1. LiYSn (P6₃/mmc): r2SCAN shear modulus 48 GPa, Young's modulus 112 GPa
2. HfTiCN (R3m): r2SCAN shear modulus 195.5 GPa, Young's modulus 470 GPa
3. Ba₂AgFeO₅ (P4/mmm): r2SCAN density 6.69 g/cm³, cohesive energy 4.80 eV/atom, states at Fermi level 0.124 per eV per atom
4. VOF (Pmn2₁): PBE+U magnetic moment 0.67 μB per atom
5. RbZnGa₂As₃ (Immm): r2SCAN+rVV10 calculated band gap 0.00 eV
6. Rb₂Te (I4/mmm): PBE calculated band gap 1.26 eV; vs experiment: Rb2Te (phase not stated): band gap 3.3 eV
7. CuFe₂CrS₅ (P2₁/c): r2SCAN calculated least direct gap 0.18 eV
8. Sr₂NbMoO₆ (P4/mbm): r2SCAN+rVV10 formation energy -2.96 eV per atom
9. α-MoGe₂: r2SCAN+rVV10 calculated band gap 0.00 eV; vs experiment: MoGe2 (phase not stated): band gap 0 eV (metallic, no gap)
10. LiBi₂OsO₆ (R3): HSE06 calculated band gap 2.10 eV
11. SrHI (P4/nmm), start: HSE06: GW (G0W0@HSE06) calculated band gap 5.64 eV
12. (NS₂Cl₂)₂(S₂O₆) (P-1): r2SCAN+D4 formation energy -0.47 eV per atom